DFT results

Ga₅FeZr₆ in Immm, No. 71
functional: DFT-PBEsol
electronic density of states near the Fermi level (within about 0.4 eV): 0.739 states/eV per atom
electron spin polarization in an energy window around EF: 5.42 %
GH: 46.66 GPa
Hill Young's modulus EH: 123.5 GPa
maximum local spin moment: 1.714 μB
ν (Hill average): 0.323

AlIn₅N₄P₂ in R3, No. 146
functional: DFT-r2SCAN
electronic density of states near the Fermi level (within about 0.4 eV): 0.088 states/eV per atom

W₃MoNb₁₂ in I4/mmm, No. 139, -1% biaxial strain parallel to (001)
functional: DFT-PBEsol
electronic density of states near the Fermi level (within about 0.4 eV): 1.064 states/eV per atom
strain energy per atom: 3.943 meV/atom
average of the two in-plane principal stresses (tension taken as positive): -3.234 GPa

CoAu₅ in Cmmm, No. 65, ↑↓↑↓ spin stacking of (110) planes
functional: DFT-PBEsol
electronic density of states near the Fermi level (within about 0.4 eV): 0.880 states/eV per atom
maximum local spin moment: 1.775 μB
relative energy (reference: run with ferromagnetic initial moments): -1.37 meV per Co atom

AlSn₅Co₆ in Cmmm, No. 65, spin-restricted
functional: DFT (LDA)
electronic density of states near the Fermi level (within about 0.4 eV): 0.951 states/eV per atom

Ga₄AgCu₃Pt₈ in Immm, No. 71, pressure: 2.5 GPa
functional: MS-B86bl
electronic density of states near the Fermi level (within about 0.4 eV): 0.263 states/eV per atom

ZrTeSe in P1, No. 1
functional: vdW-DF3-opt1
electronic density of states near the Fermi level (within about 0.4 eV): 0.339 states/eV per atom

IrZrSi in Pnma, No. 62
functional: WC
electronic density of states near the Fermi level (within about 0.4 eV): 0.536 states/eV per atom